monoclinic LaNiInRuO$_{6}$ (C2)
functional: r2SCAN+U
calculated E$_{g}$^dir: 0.46 eV

cubic SrCa$_{3}$Fe$_{4}$Sn$_{12}$ (Pm$\bar{3}$n)
functional: r2SCAN
maximum local moment m$_{max}$: 2.47 μB
magnetic polarization J: 0.00 T
abs((N_↑ − N_↓)/(N_↑ + N_↓)) at E$_{F}$: 0.00 %
energetic preference for ferromagnetism over the lowest-lying alternative ordering: -54.5 meV per magnetic atom

monoclinic zinc aluminum selenide (Cm)
functional: r2SCAN
enthalpy of formation: -0.84 eV/atom

W5AuBi (P3m1)
functional: r2SCAN
calculated density: 16.73 g/cc
formation energy ΔE$_{cp}$ relative to the most competing phases: 44 meV atom⁻¹
cohesive energy per atom: 6.47 eV/atom
DOS(E$_{F}$): 0.41 per eV per atom

monoclinic La$_{2}$WO$_{5}$ (P2/m)
functional: r2SCAN
mean atomic volume: 15.3 Å3/atom

Sr6C (P-31m)
functional: r2SCAN
mean atomic volume: 47.0 Å3/atom

GaB (C2/m)
functional: r2SCAN
calculated density: 4.75 g/cc
formation energy ΔE$_{cp}$ relative to the most competing phases: 163 meV atom⁻¹
cohesive energy per atom: 4.35 eV/atom
DOS(E$_{F}$): 0.18 per eV per atom

Nb8Mn12Be3Zn (P2/m), (011) surface, no spin
functional: PBEsol
E$_{surf}$: 3.09 J/m^2

trigonal PbSiH$_{3}$ (P$\bar{3}$m1)
functional: r2SCAN+rVV10
net spin moment: 0.00 μ_B/atom

hexagonal AlTaWO$_{7}$ (P6$_{3}$mc)
functional: r2SCAN+rVV10
calculated density: 6.76 g/cc
formation energy ΔE$_{cp}$ relative to the most competing phases: 139 meV atom⁻¹
cohesive energy per atom: 6.79 eV/atom

orthorhombic MnTcF$_{6}$ (Pmn2$_{1}$)
functional: r2SCAN+U
maximum local moment m$_{max}$: 4.10 μB
magnetic polarization J: 0.00 T
energetic preference for ferromagnetism over the lowest-lying alternative ordering: -35.5 meV per magnetic atom

Sr6Ge (P21/m)
functional: r2SCAN
mean atomic volume: 47.0 Å3/atom

cubic NbFeCoGa (F$\bar{4}$3m)
functional: r2SCAN
mean atomic volume: 13.2 Å3/atom

monoclinic Ti$_{8}$OsCu$_{2}$Te (C2/m)
functional: HSE06+D3
mean atomic volume: 15.1 Å3/atom

YFeAsO6 (P21/c)
functional: r2SCAN+U+rVV10
enthalpy of formation: -2.22 eV/atom

tetragonal Hf$_{5}$Co$_{8}$Rh$_{2}$In$_{5}$ (I4/m)
functional: r2SCAN
calculated density: 11.41 g/cc
formation energy ΔE$_{cp}$ relative to the most competing phases: 4 meV atom⁻¹
cohesive energy per atom: 5.04 eV/atom
DOS(E$_{F}$): 0.29 per eV per atom